Relaxed structures from a DFT study of Co on Ga's site at the threading edge (a-type) dislocation in GaN (P63mc)

They can include metastable forms and reference structures, such as a clean host or a free molecule. Learned potentials proposed many of the starting structures, and made any amorphous part.

The defect in the dipole's cell (CoGa339N340, charge +2, net moment 2 μB), relaxed in r2SCAN:
680
Lattice="27.1054 0 -0.0001 1.511 27.6512 -0.0001 0 0 10.3674" pbc="T T T"
Ga 12.819 1.767 0
Ga 26.246 1.751 0
Ga 2.556 1.93 0
Ga 9.425 1.943 0
Ga 5.995 2.108 0
Ga 4.131 4.712 0.01
Ga 7.856 4.731 0.011
Ga 24.168 9.843 -0.001
Ga 27.196 10.043 0.001
Ga 11.893 10.133 0
Ga 3.004 10.392 0
Ga 8.977 10.435 0
Ga 19.517 12.53 -0.001
Ga 22.581 12.552 -0.001
Ga 10.528 13.133 -0.001
Ga 4.447 13.288 0.001
Ga 7.518 13.309 0.002
Ga 15.08 15.665 -0.001
Ga 26.976 15.771 -0.001
Ga 12.083 15.869 0.001
Ga 2.89 15.985 0.001
Ga 9.05 16.026 0.001
Ga 5.967 16.069 0.001
Ga 16.738 18.419 0.001
Ga 25.32 18.481 0.003
Ga 13.707 18.61 0.002
Ga 1.262 18.69 0.002
Ga 4.372 18.803 0.001
Ga 7.507 18.823 0.001
Ga 10.628 18.753 0.002
Ga 18.887 21.111 0.003
Ga 2.645 21.492 -0.001
Ga 9.12 21.544 -0.001
Ga 12.347 21.45 0
Ga 5.889 21.56 -0.001
Ga 21.03 23.714 0.003
Ga 17.534 23.897 0.006
Ga 24.538 23.917 0.003
Ga 14.148 24.078 0.001
Ga 27.943 24.102 0
Ga 4.194 24.242 -0.001
Ga 10.811 24.226 -0.001
Ga 7.506 24.282 -0.001
Ga 19.344 26.5 0
Ga 22.718 26.502 0
Ga 15.942 26.662 0.002
Ga 26.137 26.666 0.002
Ga 2.441 26.841 0
Ga 12.554 26.837 0.001
Ga 5.833 26.988 0
Ga 9.176 26.986 0
N 5.206 7.798 1.936
N 6.784 7.809 1.936
N 17.974 9.809 1.943
N 21.078 9.771 1.942
N 24.174 9.852 1.942
N 14.902 9.955 1.945
N 11.873 10.147 1.945
N 27.214 10.054 1.943
N 3.035 10.381 1.926
N 8.941 10.424 1.926
N 5.987 10.657 1.912
N 19.524 12.545 1.935
N 22.575 12.567 1.934
N 16.504 12.705 1.94
N 25.579 12.777 1.938
N 13.509 12.92 1.943
N 1.432 13.073 1.936
N 10.533 13.142 1.938
N 4.435 13.302 1.932
N 7.525 13.322 1.932
N 21.037 15.256 1.916
N 18.057 15.424 1.931
N 24.009 15.475 1.931
N 15.091 15.689 1.944
N 26.962 15.79 1.94
N 12.093 15.886 1.942
N 2.878 15.998 1.939
N 9.059 16.038 1.94
N 5.967 16.076 1.94
N 19.622 18.079 1.905
N 22.444 18.111 1.907
N 16.723 18.439 1.941
N 25.334 18.503 1.941
N 13.701 18.625 1.945
N 1.266 18.701 1.943
N 4.374 18.806 1.944
N 7.51 18.825 1.945
N 10.63 18.761 1.945
N 18.742 21.161 1.941
N 26.523 21.338 1.95
N 19.521 1.533 1.963
N 16.19 1.589 1.965
N 22.858 1.575 1.964
N 12.818 1.744 1.965
N 26.248 1.722 1.964
N 2.559 1.905 1.967
N 9.421 1.922 1.968
N 5.994 2.084 1.976
N 17.879 4.278 1.958
N 21.165 4.263 1.958
N 24.475 4.333 1.959
N 14.582 4.371 1.96
N 0.733 4.492 1.965
N 11.238 4.535 1.966
N 4.17 4.705 1.979
N 7.814 4.725 1.98
N 19.523 7.005 1.951
N 22.736 7.026 1.951
N 16.317 7.072 1.952
N 25.962 7.141 1.953
N 13.112 7.213 1.954
N 2.102 7.36 1.951
N 9.881 7.414 1.952
N 23.291 21.139 1.951
N 15.543 21.296 1.952
N 12.336 21.446 1.953
N 2.655 21.482 1.952
N 9.119 21.537 1.953
N 5.892 21.55 1.952
N 21.035 23.657 1.984
N 17.534 23.876 1.973
N 24.534 23.88 1.97
N 14.149 24.056 1.963
N 27.942 24.074 1.961
N 4.192 24.219 1.96
N 10.814 24.207 1.961
N 7.507 24.265 1.96
N 19.351 26.466 1.972
N 22.714 26.465 1.971
N 15.945 26.633 1.967
N 26.133 26.628 1.966
N 2.438 26.808 1.964
N 12.558 26.81 1.965
N 5.829 26.963 1.967
N 9.181 26.964 1.967
Ga 17.849 0.68 2.592
Ga 21.193 0.679 2.592
Ga 14.473 0.825 2.593
Ga 24.581 0.82 2.592
Ga 0.884 0.994 2.594
Ga 11.087 0.998 2.594
Ga 4.306 1.163 2.593
Ga 7.681 1.165 2.593
Ga 16.216 3.438 2.591
Ga 19.519 3.382 2.591
Ga 22.83 3.422 2.591
Ga 12.883 3.584 2.593
Ga 26.182 3.558 2.593
Ga 2.477 3.739 2.601
Ga 9.503 3.758 2.601
Ga 5.995 3.954 2.608
Ga 17.905 6.12 2.59
Ga 21.134 6.104 2.59
Ga 14.683 6.215 2.591
Ga 24.374 6.172 2.59
Ga 0.525 6.324 2.593
Ga 11.452 6.373 2.593
Ga 3.796 6.51 2.606
Ga 8.195 6.533 2.607
Ga 19.517 8.841 2.592
Ga 16.398 8.912 2.593
Ga 22.651 8.861 2.592
Ga 25.759 8.976 2.595
Ga 13.322 9.057 2.595
Ga 1.697 9.188 2.6
Ga 10.293 9.25 2.6
Ga 4.604 9.576 2.608
Ga 7.383 9.594 2.608
Ga 17.974 11.637 2.593
Ga 21.057 11.594 2.592
Ga 24.134 11.679 2.593
Ga 14.943 11.798 2.592
Ga 27.15 11.898 2.592
Ga 11.947 12.002 2.592
Ga 3.003 12.21 2.595
Ga 8.975 12.255 2.595
Ga 5.987 12.425 2.599
Ga 19.506 14.35 2.593
Ga 22.58 14.371 2.592
Ga 16.498 14.534 2.591
Ga 25.579 14.607 2.589
Ga 13.527 14.769 2.59
Ga 1.432 14.907 2.591
Ga 10.532 14.978 2.591
Ga 4.442 15.112 2.594
Ga 7.507 15.133 2.594
Ga 21.042 17.017 2.594
Ga 18.058 17.226 2.591
Ga 24.009 17.28 2.588
Ga 15.14 17.534 2.592
Ga 26.924 17.626 2.593
Ga 12.123 17.725 2.591
Ga 2.851 17.823 2.592
Ga 5.949 17.9 2.591
Ga 9.055 17.865 2.591
Ga 22.116 19.831 2.594
Ga 17.024 20.261 2.592
Ga 25.029 20.314 2.585
Ga 13.882 20.456 2.587
Ga 28.195 20.523 2.586
Ga 4.296 20.633 2.588
Ga 10.701 20.592 2.588
Ga 7.504 20.655 2.588
Ga 19.198 22.945 2.605
Ga 22.873 22.953 2.602
Ga 15.776 23.124 2.591
Ga 26.304 23.16 2.59
Ga 2.555 23.312 2.588
Ga 12.44 23.279 2.589
Ga 5.862 23.384 2.589
Ga 9.146 23.371 2.589
Ga 21.032 25.567 2.592
Ga 17.604 25.721 2.592
Ga 24.465 25.728 2.591
Ga 14.21 25.893 2.592
Ga 27.88 25.909 2.591
Ga 10.839 26.048 2.591
Ga 4.164 26.058 2.591
Ga 7.506 26.107 2.591
Co 19.683 19.759 2.657
N 17.909 6.126 4.543
N 21.128 6.112 4.543
N 14.704 6.216 4.543
N 24.352 6.18 4.543
N 0.454 6.322 4.542
N 11.526 6.364 4.543
N 3.571 6.492 4.528
N 8.427 6.513 4.529
N 19.515 8.839 4.536
N 16.399 8.904 4.536
N 22.646 8.859 4.536
N 13.336 9.041 4.536
N 25.746 8.966 4.535
N 1.667 9.166 4.535
N 10.327 9.223 4.536
N 4.541 9.54 4.511
N 7.45 9.558 4.511
N 17.965 11.627 4.531
N 21.057 11.589 4.531
N 24.143 11.669 4.53
N 14.935 11.781 4.534
N 27.16 11.881 4.532
N 11.939 11.979 4.536
N 3.004 12.195 4.525
N 8.976 12.238 4.526
N 5.988 12.379 4.516
N 19.499 14.342 4.523
N 22.589 14.363 4.522
N 16.492 14.524 4.529
N 25.589 14.596 4.527
N 13.518 14.748 4.535
N 1.441 14.893 4.53
N 10.523 14.962 4.532
N 4.45 15.09 4.528
N 7.499 15.11 4.528
N 21.04 17.005 4.503
N 18.084 17.238 4.516
N 23.987 17.287 4.514
N 15.155 17.52 4.537
N 26.911 17.615 4.534
N 12.125 17.712 4.538
N 2.848 17.812 4.535
N 5.945 17.891 4.535
N 9.05 17.853 4.536
N 20.253 19.851 4.51
N 21.812 19.872 4.522
N 17.138 20.254 4.548
N 24.915 20.307 4.539
N 13.915 20.453 4.547
N 28.163 20.524 4.544
N 4.286 20.638 4.543
N 10.708 20.593 4.545
N 7.501 20.658 4.544
N 17.845 0.7 4.559
N 21.195 0.701 4.558
N 14.471 0.851 4.556
N 24.584 0.851 4.555
N 0.886 1.028 4.558
N 11.084 1.027 4.558
N 4.312 1.202 4.563
N 7.675 1.202 4.564
N 19.518 3.398 4.551
N 22.829 3.442 4.551
N 16.214 3.455 4.552
N 12.885 3.602 4.553
N 26.179 3.583 4.553
N 2.473 3.764 4.563
N 9.508 3.779 4.564
N 5.995 4.024 4.58
N 19.216 22.942 4.573
N 22.851 22.961 4.571
N 15.79 23.13 4.56
N 26.288 23.172 4.557
N 2.548 23.331 4.552
N 12.444 23.293 4.553
N 5.86 23.401 4.55
N 9.146 23.386 4.551
N 21.031 25.583 4.569
N 17.606 25.741 4.56
N 24.463 25.756 4.558
N 14.21 25.919 4.557
N 27.879 25.939 4.555
N 4.167 26.089 4.556
N 7.505 26.132 4.555
N 10.835 26.076 4.557
Ga 4.881 7.719 5.099
Ga 7.113 7.736 5.101
Ga 16.187 1.615 5.183
Ga 19.519 1.557 5.182
Ga 22.859 1.605 5.183
Ga 12.819 1.767 5.184
Ga 26.246 1.751 5.183
Ga 2.554 1.928 5.185
Ga 9.426 1.94 5.185
Ga 5.995 2.11 5.183
Ga 17.88 4.293 5.18
Ga 21.161 4.28 5.18
Ga 14.591 4.384 5.179
Ga 24.465 4.351 5.18
Ga 0.709 4.503 5.179
Ga 11.263 4.541 5.178
Ga 4.122 4.722 5.188
Ga 7.865 4.741 5.189
Ga 19.521 7.01 5.18
Ga 22.72 7.031 5.18
Ga 16.331 7.073 5.179
Ga 25.911 7.142 5.179
Ga 13.165 7.21 5.178
Ga 1.946 7.35 5.184
Ga 10.041 7.401 5.184
Ga 17.971 9.801 5.183
Ga 21.073 9.765 5.183
Ga 24.166 9.844 5.184
Ga 14.909 9.943 5.182
Ga 27.193 10.045 5.184
Ga 11.896 10.134 5.184
Ga 3.007 10.382 5.182
Ga 8.973 10.424 5.182
Ga 5.989 10.589 5.173
Ga 19.517 12.531 5.186
Ga 22.58 12.553 5.186
Ga 16.494 12.688 5.183
Ga 25.588 12.762 5.183
Ga 13.501 12.899 5.182
Ga 1.441 13.063 5.182
Ga 10.529 13.132 5.183
Ga 4.448 13.278 5.184
Ga 7.516 13.299 5.184
Ga 21.037 15.236 5.191
Ga 18.05 15.409 5.187
Ga 24.019 15.457 5.185
Ga 15.079 15.665 5.184
Ga 26.977 15.771 5.184
Ga 12.082 15.869 5.184
Ga 2.891 15.982 5.184
Ga 9.048 16.024 5.185
Ga 5.967 16.066 5.184
Ga 19.641 18.07 5.193
Ga 22.421 18.09 5.2
Ga 16.733 18.417 5.192
Ga 25.323 18.481 5.191
Ga 13.705 18.609 5.187
Ga 1.264 18.689 5.186
Ga 4.373 18.802 5.184
Ga 7.506 18.821 5.184
Ga 10.627 18.752 5.185
Ga 18.833 21.126 5.182
Ga 23.227 21.156 5.195
Ga 15.575 21.293 5.188
Ga 26.493 21.339 5.183
Ga 12.343 21.45 5.183
Ga 2.647 21.491 5.182
Ga 9.119 21.543 5.183
Ga 5.889 21.559 5.182
Ga 21.03 23.713 5.203
Ga 17.526 23.904 5.194
Ga 24.543 23.925 5.194
Ga 14.145 24.079 5.186
Ga 27.945 24.103 5.185
Ga 4.194 24.242 5.183
Ga 10.81 24.226 5.183
Ga 7.506 24.282 5.183
Ga 19.344 26.5 5.185
Ga 22.718 26.502 5.185
Ga 15.941 26.663 5.187
Ga 26.138 26.667 5.185
Ga 2.441 26.84 5.184
Ga 12.554 26.836 5.185
Ga 5.833 26.987 5.183
Ga 9.176 26.986 5.183
N 19.52 1.533 7.147
N 16.191 1.589 7.149
N 22.857 1.575 7.148
N 12.817 1.745 7.149
N 26.25 1.724 7.148
N 17.879 4.278 7.142
N 21.165 4.263 7.142
N 24.474 4.333 7.143
N 14.582 4.371 7.144
N 0.733 4.492 7.148
N 11.238 4.534 7.149
N 19.523 7.006 7.135
N 22.736 7.027 7.136
N 16.318 7.073 7.136
N 25.961 7.141 7.138
N 13.113 7.213 7.139
N 2.103 7.358 7.144
N 9.88 7.412 7.145
N 17.975 9.812 7.128
N 21.078 9.774 7.127
N 24.173 9.854 7.127
N 14.902 9.954 7.13
N 11.873 10.146 7.13
N 27.214 10.053 7.127
N 3.035 10.38 7.113
N 8.94 10.423 7.113
N 5.987 10.659 7.09
N 19.525 12.554 7.119
N 22.574 12.575 7.119
N 16.502 12.704 7.124
N 25.581 12.774 7.122
N 13.508 12.918 7.127
N 1.433 13.071 7.121
N 10.532 13.141 7.122
N 4.435 13.302 7.114
N 7.526 13.323 7.115
N 21.036 15.284 7.107
N 18.049 15.426 7.118
N 24.019 15.471 7.116
N 15.086 15.687 7.128
N 26.968 15.787 7.124
N 12.09 15.885 7.126
N 2.881 15.997 7.123
N 9.059 16.038 7.123
N 5.968 16.076 7.123
N 19.575 18.105 7.095
N 22.484 18.125 7.099
N 16.699 18.443 7.129
N 25.355 18.502 7.127
N 13.69 18.625 7.129
N 1.277 18.7 7.127
N 4.378 18.806 7.128
N 7.51 18.825 7.129
N 10.626 18.761 7.129
N 18.597 21.154 7.109
N 23.455 21.176 7.117
N 15.501 21.301 7.139
N 26.566 21.342 7.134
N 12.323 21.448 7.136
N 2.669 21.484 7.135
N 9.116 21.538 7.136
N 5.895 21.552 7.136
N 14.142 24.062 7.147
N 27.949 24.08 7.145
N 4.194 24.222 7.144
N 10.811 24.209 7.144
N 7.507 24.267 7.144
N 26.137 26.635 7.149
N 2.44 26.812 7.148
N 12.556 26.813 7.149
N 2.56 1.908 7.152
N 9.42 1.924 7.153
N 5.994 2.084 7.16
N 4.17 4.707 7.16
N 7.815 4.728 7.161
N 5.212 7.799 7.15
N 6.777 7.811 7.151
N 21.031 23.644 7.173
N 17.519 23.885 7.157
N 24.55 23.901 7.156
N 19.35 26.464 7.156
N 22.713 26.464 7.155
N 15.943 26.636 7.151
N 5.83 26.965 7.15
N 9.18 26.965 7.151
Ga 19.913 19.931 7.674
Ga 22.142 19.949 7.68
Ga 17.849 0.679 7.775
Ga 21.191 0.678 7.775
Ga 14.472 0.827 7.777
Ga 24.583 0.823 7.776
Ga 0.886 0.997 7.777
Ga 11.086 1.001 7.778
Ga 4.306 1.164 7.776
Ga 7.681 1.166 7.776
Ga 16.216 3.438 7.774
Ga 19.519 3.382 7.774
Ga 22.829 3.422 7.774
Ga 12.881 3.585 7.776
Ga 26.183 3.561 7.776
Ga 2.481 3.745 7.78
Ga 9.5 3.764 7.78
Ga 5.995 3.956 7.782
Ga 17.906 6.121 7.774
Ga 21.134 6.105 7.774
Ga 14.683 6.215 7.774
Ga 24.374 6.173 7.774
Ga 0.529 6.325 7.77
Ga 11.448 6.373 7.77
Ga 3.824 6.526 7.772
Ga 8.168 6.548 7.773
Ga 19.518 8.843 7.776
Ga 16.398 8.913 7.776
Ga 22.65 8.863 7.776
Ga 25.758 8.976 7.777
Ga 13.322 9.057 7.777
Ga 1.699 9.185 7.78
Ga 10.292 9.248 7.779
Ga 4.609 9.56 7.762
Ga 7.378 9.578 7.761
Ga 17.976 11.641 7.776
Ga 21.057 11.599 7.775
Ga 24.133 11.683 7.776
Ga 14.943 11.797 7.776
Ga 27.152 11.896 7.775
Ga 11.946 12.001 7.775
Ga 3.006 12.208 7.774
Ga 8.973 12.252 7.774
Ga 5.987 12.424 7.773
Ga 19.508 14.365 7.775
Ga 22.576 14.386 7.774
Ga 16.496 14.534 7.775
Ga 25.583 14.604 7.773
Ga 13.524 14.768 7.774
Ga 1.436 14.905 7.774
Ga 10.53 14.977 7.774
Ga 4.444 15.111 7.776
Ga 7.507 15.132 7.776
Ga 21.035 17.076 7.759
Ga 18.053 17.241 7.771
Ga 24.016 17.283 7.773
Ga 15.13 17.533 7.776
Ga 26.935 17.622 7.776
Ga 12.117 17.723 7.775
Ga 2.857 17.821 7.776
Ga 5.951 17.9 7.775
Ga 9.054 17.864 7.775
Ga 16.99 20.266 7.778
Ga 25.074 20.317 7.779
Ga 13.863 20.456 7.773
Ga 28.215 20.523 7.771
Ga 4.303 20.634 7.772
Ga 10.695 20.592 7.772
Ga 7.504 20.655 7.772
Ga 19.163 22.92 7.777
Ga 22.899 22.942 7.779
Ga 15.766 23.124 7.772
Ga 26.312 23.161 7.77
Ga 2.558 23.313 7.772
Ga 12.436 23.28 7.772
Ga 5.863 23.385 7.772
Ga 9.145 23.372 7.773
Ga 21.03 25.557 7.775
Ga 17.601 25.723 7.778
Ga 24.469 25.736 7.777
Ga 14.207 25.897 7.776
Ga 27.882 25.912 7.775
Ga 10.838 26.05 7.775
Ga 4.165 26.06 7.774
Ga 7.506 26.108 7.774
N 17.845 0.701 9.742
N 21.195 0.702 9.742
N 14.47 0.85 9.74
N 24.584 0.851 9.74
N 0.888 1.03 9.742
N 11.083 1.029 9.742
N 4.313 1.203 9.747
N 7.675 1.203 9.747
N 19.518 3.398 9.735
N 22.83 3.443 9.735
N 16.214 3.456 9.736
N 12.883 3.603 9.737
N 26.181 3.584 9.737
N 2.479 3.772 9.746
N 9.502 3.787 9.747
N 17.908 6.127 9.727
N 21.129 6.113 9.727
N 14.7 6.216 9.727
N 24.357 6.18 9.727
N 0.465 6.319 9.723
N 11.514 6.362 9.724
N 3.628 6.5 9.717
N 8.367 6.521 9.718
N 19.515 8.839 9.72
N 16.397 8.903 9.72
N 22.647 8.858 9.719
N 13.331 9.04 9.72
N 25.751 8.965 9.718
N 1.679 9.165 9.718
N 10.316 9.223 9.72
N 4.562 9.558 9.688
N 7.43 9.577 9.688
N 17.965 11.626 9.714
N 21.057 11.587 9.714
N 24.145 11.667 9.714
N 14.934 11.781 9.718
N 27.163 11.879 9.716
N 11.936 11.978 9.72
N 3.009 12.196 9.707
N 8.972 12.239 9.708
N 5.988 12.396 9.695
N 19.498 14.339 9.705
N 22.59 14.361 9.705
N 16.492 14.524 9.714
N 25.59 14.594 9.713
N 13.517 14.748 9.719
N 1.442 14.892 9.714
N 10.522 14.962 9.716
N 4.449 15.095 9.711
N 7.5 15.116 9.711
N 21.037 17.001 9.676
N 18.087 17.24 9.703
N 23.986 17.284 9.704
N 15.156 17.52 9.722
N 26.911 17.615 9.719
N 12.125 17.712 9.722
N 2.848 17.813 9.719
N 5.945 17.893 9.719
N 9.051 17.855 9.72
N 20.245 19.846 9.716
N 21.804 19.859 9.731
N 17.159 20.254 9.741
N 24.908 20.31 9.741
N 13.919 20.454 9.735
N 28.161 20.525 9.732
N 4.285 20.639 9.728
N 10.71 20.593 9.73
N 7.502 20.659 9.728
N 19.219 22.937 9.75
N 15.792 23.13 9.743
N 26.288 23.172 9.739
N 2.548 23.331 9.736
N 12.445 23.294 9.737
N 5.86 23.402 9.734
N 9.146 23.387 9.734
N 17.607 25.739 9.746
N 24.463 25.755 9.745
N 14.21 25.919 9.741
N 27.879 25.94 9.74
N 4.167 26.09 9.74
N 7.505 26.133 9.739
N 10.835 26.076 9.741
N 5.995 4.027 9.762
N 22.85 22.956 9.751
N 21.031 25.585 9.751
Ga 19.649 18.09 10.345
Ga 22.41 18.104 10.347
Ga 16.187 1.615 10.366
Ga 19.519 1.557 10.366
Ga 22.859 1.605 10.366
Ga 17.88 4.293 10.364
Ga 21.162 4.28 10.364
Ga 14.59 4.384 10.363
Ga 24.466 4.351 10.363
Ga 0.711 4.5 10.364
Ga 11.261 4.538 10.364
Ga 19.52 7.009 10.363
Ga 22.722 7.031 10.363
Ga 16.329 7.073 10.363
Ga 25.915 7.142 10.362
Ga 13.161 7.209 10.361
Ga 1.944 7.347 10.364
Ga 10.043 7.399 10.365
Ga 4.795 7.805 10.356
Ga 7.198 7.825 10.357
Ga 17.97 9.8 10.366
Ga 21.074 9.764 10.366
Ga 14.907 9.942 10.366
Ga 5.989 10.628 10.366
Ga 16.494 12.688 10.366
Ga 25.589 12.761 10.366
Ga 13.5 12.899 10.366
Ga 1.441 13.063 10.366
Ga 21.037 15.239 10.361
Ga 18.053 15.412 10.363
Ga 24.017 15.457 10.364
Ga 23.176 21.135 10.364
Ga 15.591 21.291 10.364
Ga 26.485 21.34 10.364
